| Compound | System | Theory | Remark | Surface work function prior to functionalisation [eV] |
|---|---|---|---|---|
| clean aluminum (111) surface | ordered monolayer of the phosphonic acid C2H7O3P (R-PO(OH)2 → RPO3H* + ½ H2, R = ethyl), surface density 4.84 molecules per nm², 1 in each cell | rev-vdW-DF2 | not checked against measurements | 4.29 |
| clean iridium (111) surface | ordered monolayer of the alkyne C20H38 (R-C≡CH → RCC* + ½ H2, R = octadecyl), surface density 5.24 molecules per nm², 1 in each cell | r2SCAN+rVV10 on rev-vdW-DF2 geometries | not checked against measurements | 5.64 |